First-principles data

Ru2TiSi (Fm-3m) / r2SCANh / formation energy per atom -1.11 eV/atom
orthorhombic Mg3MnCo4Ni (Imma, orthorhombic) / r2SCAN / formation energy per atom -0.01 eV/atom